{"compound": "monoclinic F2 S1 Sc2 Se1", "space_group": "P2_1/m", "system": "4 + 4 superlattice", "method": "PET-MAD-S 1.6 (machine-learned potential)", "enthalpy of formation [eV per atom]": -2.95}
{"compound": "tetragonal Al2 C1 Lu6 O1", "space_group": "P4/mmm", "system": "1 + 1 superlattice", "method": "r²SCAN-L", "DOS near EF (about ±0.4 eV) [states/eV per atom]": 0.476}
{"compound": "trigonal Ag2 Bi1 P1 Sr2", "space_group": "P3m1", "method": "PET-MAD-S 1.6 (machine-learned potential)", "C44 [GPa]": 25.71, "Voigt-Reuss-Hill Poisson ratio ν_VRH": 0.245, "polycrystalline longitudinal sound velocity [km s⁻¹]": 3.542, "speed of sound (shear waves, polycrystal) [km s⁻¹]": 2.058, "Debye temperature from elastic wave velocities [K]": 227.2}
{"compound": "orthorhombic yttrium disulfide", "space_group": "Immm", "method": "r²SCAN-L", "remark": "doubtful", "me* [m_e]": 0.61}
{"compound": "orthorhombic ordered Zr0.5Ti0.5Nb2Cd", "space_group": "Pmmm", "system": "2 + 2 superlattice", "method": "r²SCAN+D3(BJ)-ATM", "enthalpy of formation [eV per atom]": 0.10}
{"compound": "orthorhombic Ge1 Mg2 Si1 Y1", "space_group": "Cmme", "system": "2 + 2 superlattice", "method": "r2SCAN", "mean atomic volume [Å³ per atom]": 20.5}
{"compound": "BaGa3Ge", "space_group": "I4mm", "method": "r2SCAN", "enthalpy of formation [eV per atom]": -0.46}
{"compound": "tetragonal Cd2 Co1 Cu3 Mg2", "space_group": "P4mm", "system": "1 + 1 superlattice", "method": "r2SCAN", "enthalpy of formation [eV per atom]": 0.06}
{"compound": "hexagonal C1 Hf1 S1 Zr1", "space_group": "P-6m2", "method": "r²SCAN+rVV10", "DOS near EF (about ±0.4 eV) [states/eV per atom]": 0.215}
{"compound": "orthorhombic As1 B2 P1", "space_group": "Pmc2_1", "method": "r2SCAN", "reciprocal of the direction-averaged inverse hole effective mass [m_e]": 0.309}
{"compound": "Zr2Ti2Mn3Rh", "space_group": "P4mm", "system": "2 + 2 superlattice", "method": "PET-OMat-S (machine-learned potential)", "remark": "doubtful: it relaxed to a cell whose proportions differ from the given one's by over 8%", "Debye temperature from elastic wave velocities [K]": 361.4}
{"compound": "PtZnO2", "space_group": "R-3m", "method": "PBEsol", "mean atomic volume [Å³ per atom]": 11.3}
{"compound": "LiMgYAg", "space_group": "Pmm2", "system": "2 + 2 superlattice", "method": "PET-OMAD-S (machine-learned potential)", "bulk elastic modulus [GPa]": 46}
{"compound": "cubic Al1 Fe2 Ti1", "space_group": "Fm-3m", "method": "r2SCAN", "DOS near EF (about ±0.4 eV) [states/eV per atom]": 0.778, "spin polarization around the Fermi energy [%]": -79.47, "highest spin moment of any atom [μB]": 0.783}
{"compound": "tetragonal Co3 Ge4 Ru1 Y2", "space_group": "P-4m2", "method": "PBEsol", "magnetization M [μB/atom]": 0.06}
{"compound": "tetragonal Mn1 Ni3 Pt4", "space_group": "I4/mmm", "method": "vdW-DF2", "DOS near EF (about ±0.4 eV) [states/eV per atom]": 1.334, "spin polarization around the Fermi energy [%]": 0.70, "highest spin moment of any atom [μB]": 3.104}